DFT results

Q: What does hybrid DFT (HSE06) give for O-vacancy defect near the interface of an amorphous HfO₂ film on amorphous InGaZn₄O₇ (at a depth of 2.0 Å in amorphous InGaZn₄O₇ from interface 2, with 1 Ga, 1 In and 2 Zn nearest neighbors) (remark: one site in one model; one charge is only metastable; the glass itself may hold the carrier; the defect moves or rebonds away from this site; includes a wider rearrangement of the stack; a lower structure may be missing; this method missed its lab check)?
A: The transition level above valence band of amorphous InGaZn4O7 (+2/0) is 2.81 eV, the transition level below conduction band of amorphous InGaZn4O7 (+2/0) is -0.34 eV, the transition level above valence band of amorphous HfO2 (+2/0) is 2.83 eV and the transition level below conduction band of amorphous HfO2 (+2/0) is 2.72 eV.

Task: estimate the DFT (r2SCAN) result for O-deficient site (V_O) with added N close to the a-Al₂O₃/a-InGaZn₄O₇ interface (at a depth of 0.7 Å in amorphous Al₂O₃ from interface 1) (remark: one site in one model; one charge is only metastable; the glass itself may hold the carrier; the same calculation in HSE06 missed its lab check).
Answer: transition level above valence band of amorphous InGaZn4O7 (+1/0) -0.60 eV and transition level above valence band of amorphous InGaZn4O7 (0/-1) 1.40 eV